Within r2SCAN+rVV10, silicon boron aluminum germanium oxide glass (Si₀.₂₉B₀.₂₇Al₀.₂₅Ge₀.₁₉O₁.₇₄) (remark: a learned potential made the glass; this method failed its lab check; its conductivities tend to be low) is found to have a κAF(100 K) of 0.394 W/mK, a κAF(150 K) of 0.528 W/mK, a κAF(200 K) of 0.619 W/mK, a κAF(250 K) of 0.685 W/mK, a κAF(400 K) of 0.800 W/mK and a κAF(500 K) of 0.841 W/mK.